First-principles data

With HSE06 on r2SCAN geometries, we obtain for an O atom (bonded to 1 In, 1 Ga and 1 Zn; 1.74 Å from the defect) at interstitial H (charge +1; as a hydroxyl; nearest metals Ga at 2.4 Å, Zn at 2.5 Å, In at 2.7 Å, Ga at 2.8 Å and In at 3.1 Å) in glassy InGaZnO4 (remark: such values missed their lab check; a learned potential made the glass) a ¹⁷O quadrupole coupling C_Q (eQV_zz/h) of 4.51 MHz.